DFT results

Calculations on Cd3Te2S in P3m1 with r²SCAN+rVV10 yield a shear modulus of 14.0 GPa, a Young's modulus of 38.3 GPa, a Poisson ratio of 0.36, a density of 5.54 g/cm³, a hydrostatic bulk modulus of 47.0 GPa and a universal anisotropy index of 1.2.
Calculations on Nb2VRu3 in P4/mmm with r2SCAN meta-GGA yield an interband ε2 (0.5 eV) of 132, an interband ε2 (0.75 eV) of 54, an interband ε2 (1 eV) of 32, an interband ε2 (1.25 eV) of 34, an interband ε2 (1.5 eV) of 32 and an interband ε2 (2 eV) of 36.
With r²SCAN+U, we obtain for TiV2O4 in Fd-3m, cubic a mean Bader basin volume (Ti) of 8.4 Å³, a mean Bader basin volume (V) of 9.3 Å³ and a mean Bader basin volume (O) of 12.6 Å³.
With HSE06 hybrid DFT, we obtain for In2AlAs3 in I-4m2, tetragonal a calculated band gap of 1.13 eV.